Computed values

r2SCAN gives SrPtO3 (space group Cmcm) an ε(0) of 11.9. r2SCAN+U+rVV10 and HSE06 predicts that Co(BF4)2 (cobalt(II) tetrafluoroborate) (space group C2/c) has an ε(0) of 3.5. r2SCAN+U and HSE06 predicts that MnCr2GeSe6 (space group R3) has an ε(0) of 21.1. r2SCAN and r2SCAN+rVV10 predicts that PdSeO3 (palladium selenite) (space group P21/m) has an ε(0) of 6.6. r2SCAN and r2SCAN+rVV10 predicts that barium gallium arsenide (BaGa2As2) (space group P21/c) has an ε(0) of 19.4. r2SCAN+rVV10 and HSE06 gives cesium manganese selenide (Cs2MnSe2) (space group Ibam) an ε(0) of 7.3. r2SCAN predicts that Cu2GaAlS4 (space group I-42m) has an ε(0) of 8.8. r2SCAN gives BaAgSeF (space group P4/nmm) an ε(0) of 14.1. r2SCAN gives Ti6O11(OH)2 (hydrogen hexatitanate) (space group C2/m) an ε(0) of 20.8. r2SCAN+U and HSE06 predicts that manganese niobium fluoride (MnNbF6) (space group P-1) has an ε(0) of 7.2. PBEsol+U predicts that SrCaCo(PO4)2 (space group P-1) has an ε(0) of 9.5. r2SCAN gives Cu3Mg2SbO6 (space group R-3c) an ε(0) of 7.8. r2SCAN and r2SCAN+rVV10 predicts that CuC3N3H4Cl (space group P-1) has an ε(0) of 4.4. r2SCAN+U and HSE06 gives silver manganese fluoride (Ag2MnF6) (space group P-3) an ε(0) of 6.9. r2SCAN+U and HSE06 predicts that orthopyroxene-type cobalt metasilicate has an ε(0) of 7.8. r2SCAN gives cesium zinc fluoride (Cs4Zn3F10) (space group Cmce) an ε(0) of 8.3. r2SCAN and r2SCAN+rVV10 gives MoSeS (molybdenum sulfide selenide) (space group P-3m1) an ε(0) of 12.6. r2SCAN+U and HSE06 predicts that iron vanadium oxide (FeV2O4) (space group I41/a) has an ε(0) of 17.7. r2SCAN gives Sr2SmNbO6 (space group P21/c) an ε(0) of 34.5. As measured, Sr2SmNbO6 (P21/c) has a static permittivity of 31.8 (ceramic, at 8.1 GHz). r2SCAN+rVV10 and HSE06 predicts that RbVP2S7 (space group C2) has an ε(0) of 10.6. r2SCAN and HSE06 gives NH4GdP4O12 (space group C2/c) an ε(0) of 6.5. r2SCAN gives MoO3 (molybdenum trioxide) (space group R3c) an ε(0) of 20.0. In experiments on MoO3 (Pnma), the static permittivity is 35 (298 K). r2SCAN predicts that HgAl2Se4 (space group Fd-3m) has an ε(0) of 15.9. r2SCAN+U and HSE06 predicts that calcium niobium tungsten oxide (Ca2NbWO6) (space group P21/c) has an ε(0) of 23.0. r2SCAN and PBEsol+U predicts that samarium iron aluminum sulfide (Sm3FeAlS7) (space group P63) has an ε(0) of 16.9. r2SCAN+U and HSE06 gives Mn3Fe2Ge3O12 garnet an ε(0) of 19.4. r2SCAN gives ordered W0.5Mo0.5O3 (space group Amm2) an ε(0) of 65.6. r2SCAN+U and HSE06 predicts that α-iron(III) fluoride has an ε(0) of 8.3. r2SCAN gives Ca2TiO(PO4)2 (space group Cc) an ε(0) of 23.6. r2SCAN predicts that Y4N2Se2S (space group C2/m) has an ε(0) of 14.7. r2SCAN and r2SCAN+rVV10 gives magnesium cadmium zinc telluride (MgCd2ZnTe4) (space group I-4) an ε(0) of 9.6. r2SCAN gives BaAg2SiS4 (space group I222) an ε(0) of 11.1.